According to LDA, a freestanding sheet of zirconium disulfide (ZrS2) (εyy = +4.8%, other strain components zero, y in-plane and ⊥ shortest lattice vector) (remark: without LO-TO splitting) has a highest-frequency Γ mode without LO–TO splitting of 332 cm^-1.
According to r2SCAN, NaCr4Co3O12 (Im-3) has a magnetization M of 0.20 μB/atom.